DFT results

We ran HSE06@PBE on a sheet of Bi4Se5Te (C2/m) (2 layers) and found that its IP is 5.7 eV. We ran GGA-PBEsol on Pt4Ag (P-1) (remark: doubtful) and found that its density of states N(E) averaged over approximately E_F ± 0.4 eV is 1.161 states/eV per atom. When Se_O in La6In2CO (P4/mmm) (sublattice concentration 1/4) is calculated with r²SCAN (remark: doubtful: it includes the strain energy of another functional's geometry), the substitution energy E_sub is 3.3 eV. When H_i⁰ in YScInN3 (P3m1) (24-site supercell) is calculated with LDA, the calculated largest energy gap near the Fermi level is 0.827 eV and the calculated energy gap between occupied and unoccupied states is 0.000 eV. When NiHI (P6_3/mmc) is calculated with PET-OMat-S (machine-learned potential), the average volume per atom is 18 Å^3/atom. We ran GGA-PBEsol on Pb_Bi (site 2 of 3) in a sheet of Bi3SbS6 (sublattice concentration 1/6) (remark: doubtful) and found that its electron work function is 6.0 eV. When Ti (Fm-3m) is calculated with GGA-PBEsol, the unit cell dimension a is 4.056 Å, the density ρ is 4.763 g/cm3, the average nearest-neighbor distance is 2.868 Å and the minimum atomic pair distance r_min is 2.868 Å. When Ti (fcc, Fm-3m) is measured, a = 4.116 Å (film, nanostructure, nanocrystalline, ECR plasma sputtered on NaCl, X-ray and electron diffraction). When Ti (α, hexagonal, P63/mmc) is measured, the density is 4.5 g/cm³. We ran PBE+D3(BJ) on V_Mo⁰ in ordered W0.5Mo0.5Se2 (P-6m2) (24-atom simulation cell, with respect to the elemental phases) and found that its ΔE_f is 5.3 eV.